Calculated properties

formula, space group, theory, remark, magnetization M [μB per atom]
trigonal FeCuY2O5, P31m, r2SCAN+U, -, 0.00
orthorhombic Os2MgO6, Pnn2, HSE, -, 0.00
hexagonal HgTi3C2, P6_3/mmc, r²SCAN, -, 0.00
tetragonal Mn4Ag2GeTe3, P-4m2, r2SCAN+rVV10, -, 0.00
Ba2Ru3O8, C2/m, r²SCAN, -, 0.00
Al5Sb4P, I-4, r2SCAN+rVV10, -, 0.00
monoclinic SnIn2Ba2N4, P2_1/m, r²SCAN, -, 0.00
monoclinic VFe4Se5, P2_1/c, r2SCAN+rVV10, the magnetic order is undecided, 0.00
monoclinic NbFeCuLiO5, C2, r²SCAN, -, 0.00
trigonal SnIn2ZnO6, P-3m1, r2SCAN+rVV10, -, 0.00
rhombohedral NiLaKN2, R-3m, r²SCAN, -, 0.00
monoclinic Rh3MnSb4, C2/m, r2SCAN+rVV10, -, 0.00
monoclinic WIrO5, P2_1/c, r2SCAN+rVV10, -, 0.00
trigonal AlInBeSiS6, P3_1, r²SCAN, -, 0.00
monoclinic BaSbSe2S, P2_1/c, vdW-DF-cx, -, 0.00
Li3MgMn4SiAs3, P4mm, r²SCAN, -, 0.00
cubic Co2MnMo, F-43m, r²SCAN, -, 1.63
triclinic Mo2SrO4, P-1, r²SCAN, -, 0.00
orthorhombic GaScSb2, Cmcm, r2SCAN+rVV10, -, 0.00
tetragonal Co3MnH, I4mm, r²SCAN, -, 1.70
monoclinic La6O10, C2/m, r²SCAN, -, 0.00
monoclinic AlCoCu4Li2Cs4F24, P2/m, r2SCAN+U, the magnetic order is undecided, 0.11
rhombohedral InCsO2, R-3m, r²SCAN, -, 0.00
rhombohedral MoBO3, R-3c, HSE, -, 0.00
TeO3, Fd-3m, r²SCAN, -, 0.00
monoclinic RhCu2O2F, P2/m, r²SCAN, -, 0.00
orthorhombic HfFeMnN3, Imm2, r²SCAN, the magnetic order is undecided, 1.19
monoclinic BiMg3As2P, Cm, r2SCAN+rVV10, -, 0.00
InSnSiN3, P21, r2SCAN+rVV10, -, 0.00
orthorhombic Li5AsH2, Cmmm, r2SCAN+rVV10, -, 0.00
cubic CaNaSb, F-43m, r2SCANh, -, 0.00
triclinic ZnAgCoMoVSi, P1, r²SCAN, the magnetic order is undecided, 0.00